{"formula": "slab model of the orthorhombic Pbcn HfO₂ (110) surface (free-standing, 4 cation layers)", "case": "indexed on a 4.9 × 5.7 × 5.2 Å cell, with 3 H2O taken up on each face per 39 Å² cell", "xc": "r²SCAN+rVV10", "remark": "not checked against measurements; some molecules are loosely bound and turn easily; sensitive to the arrangement of H", "size of the vacuum-level shift from one face to the other [eV]": 0.01, "IE shift vs. bare film (from bulk Ev, avg. of both faces) [eV]": 0.38}